First-principles data

formula; method; remark; energy of substitutional Ti relative to the lowest-energy Ti configuration there [eV]; E(Ti_Cu + V_Cu pair) − E(most stable Ti state there) [eV]
Ti diffusion in bulk Cu; r²SCAN+rVV10; the same calculation in r2SCAN missed its lab check; 0.00; 1.22